| compound | space group | system | method | remark | r2SCAN energy of H2 fragments coadsorbed on neighboring sites [eV] |
|---|---|---|---|---|---|
| cubic perovskite BaMoO3 | - | (100) surface plane | DFT-r2SCAN | on the BaO side of (100), next to Ba and O | 0.18 |
| monoclinic Cu2GaTe3 | Cc | (110) surface plane | DFT-r2SCAN | on the Te side of (110), next to Te | 0.27 |
| tetragonal BeGeAs2 | I-42d | (110) surface plane | DFT-r2SCAN | on (110), next to As and Ge | -1.04 |
| rhombohedral Cu6Au | R-3m | (10-17) surface plane | DFT-r2SCAN | on (10−17), next to Au and Cu | -0.49 |
| tetragonal Cr3MnAl2 | P4mm | (001) surface plane | DFT-r2SCAN | on the Cr side of (001), next to Cr and Mn | -0.68 |
| tetragonal Ag2HgGeTe4 | I-4 | (110) surface plane | DFT-r2SCAN | on (110), next to Ag, Hg and Te | 0.51 |
| orthorhombic Y2CuS | Cmcm | (010) surface plane | DFT-r2SCAN | on the Y side of (010), next to Cu and Y | -1.31 |
| hexagonal CeGa2 | P6/mmm | (10-11) surface plane | DFT-r2SCAN | on (10−11), next to Ce and Ga | -0.79 |
| orthorhombic IrGe | Pnma | (011) surface plane | DFT-r2SCAN | on (011), next to Ir | -0.45 |
| rhombohedral LaRh3 | R-3m | (0001) surface plane | DFT-r2SCAN | on (0001), next to Rh | -1.56 |
| B2 ZrZn | - | (100) surface plane | DFT-r2SCAN | on the Zr side of (100), next to Zr | -2.19 |
| trigonal Rh2In3 | P-3m1 | (0001) surface plane | DFT-r2SCAN | on (0001), next to Rh | -0.69 |
| tetragonal Hf4ZrN4 | I4/m | (001) surface plane | DFT-r2SCAN | on (001), next to Hf and Zr | -1.04 |
| tetragonal LaMg6Ga2 | P4/mmm | (112) surface plane | DFT-r2SCAN | on (112), next to Ga, La and Mg | -0.79 |
| Nd3Mg4Ga4 | Immm | (100) surface | DFT-r2SCAN | on (100), next to Nd | -2.01 |
| tetragonal GeTe2 | I-42d | (100) surface plane | DFT-r2SCAN | on (100), next to Ge | -0.01 |
| perovskite CeVO3 | Pnma | (121) surface plane | DFT-r2SCAN | on (121), next to Ce and V | 0.46 |
| monoclinic Cu2CdSnSe3S | Cm | (010) surface plane | DFT-r2SCAN | on (010), next to Cd, Cu and Se | 0.13 |
| monoclinic Ag2HgSiTeSe3 | Cm | (010) surface plane | DFT-r2SCAN | on (010), next to Ag, Hg and Se | 0.32 |
| thorium brannerite (ThTi2O6) | - | (001) surface plane | DFT-r2SCAN | on (001), next to O and Ti | 0.00 |
| monoclinic InRuO4 | P2/c | (11-1) surface plane | DFT-r2SCAN | on (11−1), next to O and Ru | -1.24 |
| tetragonal TaPd | P4/nmm | (110) surface plane | DFT-r2SCAN | on (110), nearest to Ta | -2.07 |
| monoclinic ordered NiGe0.25Si0.75 | P21/m | (012) surface plane | DFT-r2SCAN | on (012), next to Ni and Si | 0.17 |
| orthorhombic LuCoC2 | Amm2 | (100) surface plane | DFT-r2SCAN | on (100), next to Co and Lu | -0.66 |